{"formula": "InGaZnO4 in the amorphous state", "case": "O atom (bonded to 1 In and 2 Ga; 3.28 Å from the defect) at an O vacancy (charge 0; the missing O was bonded to 3 In and 1 Zn; nearest metals In at 1.7 Å, Zn at 1.7 Å, In at 2.3 Å, In at 2.6 Å and Ga at 3.6 Å)", "xc": "r2SCAN", "remark": "not checked against measurements; a learned potential made the glass; with the core hole its sign may differ", "initial-state O 1s binding-energy shift (relative to its element's mean in the defect-free film) [eV]": 0.31, "initial-state O 1s binding-energy shift (relative to the same atom without the defect) [eV]": 0.14}